HSE run on WCuAl (P3112, #151), (0001) slab, 4.2 Å thick finished: D(E) averaged from about 0.2 eV below to about 0.2 eV above EF = 0.696 states/eV per atom
GGA-PBEsol run on ScTiIr (P-62m, #189), (10-10) slab, 3.8 Å thick finished: D(E) averaged from about 0.2 eV below to about 0.2 eV above EF = 1.178 states/eV per atom
r2SCAN+SOC run on ThRh2B2C (I4/mmm, #139), (100) slab, 5.8 Å thick finished: D(E) averaged from about 0.2 eV below to about 0.2 eV above EF = 0.470 states/eV per atom
GGA-PBEsol run on BaIr2GaSn (P4/nmm, #129) finished: D(E) averaged from about 0.2 eV below to about 0.2 eV above EF = 0.430 states/eV per atom, modulus of rigidity (Hill average) = 37.10 GPa, aggregate Young's modulus Y (VRH) = 100.3 GPa, C11 = 165.1 GPa, C12 = 74.24 GPa, C13 = 96.06 GPa
r2SCAN+rVV10 run on La3FeAu (C2/m, #12) finished: D(E) averaged from about 0.2 eV below to about 0.2 eV above EF = 0.914 states/eV per atom, spin polarisation near the Fermi level = -13.64 %, largest on-site spin moment = 2.471 μB
vdW-DF3-opt1 run on HfTi2Se6 (P-31m, #162) finished: D(E) averaged from about 0.2 eV below to about 0.2 eV above EF = 0.257 states/eV per atom
r2SCAN+SOC run on Au2SbTe (R-3m), (11-20) surface, 4.0 Å film (remark: doubtful) finished: D(E) averaged from about 0.2 eV below to about 0.2 eV above EF = 0.370 states/eV per atom
GAM run on Pd2NiAu (P4/mmm), (110) surface, 3.9 Å film finished: D(E) averaged from about 0.2 eV below to about 0.2 eV above EF = 1.467 states/eV per atom, spin polarisation near the Fermi level = -78.16 %, largest on-site spin moment = 0.997 μB